Simulation summary

Compound & Case & Functional & Remark & Activation energy relative to the separately adsorbed reactants [eV] \\
\hline
conversion of adsorbed CH$_{2}$CH(CH)O and adsorbed oxygen into adsorbed CH$_{2}$CH(C)O and adsorbed OH on Mo(111) & - & RPBE//rev-vdW-DF2 & - & 1.03 \\
reaction cymene* + O* → cyclo[C(CH(CH3)2)CHCHC(CH2)CHCH]* + OH* on Ru(0001) & cymene: p-cymene & r2SCAN+rVV10//rev-vdW-DF2 & the same calculation in rev-vdW-DF2 missed its lab check & 1.41 \\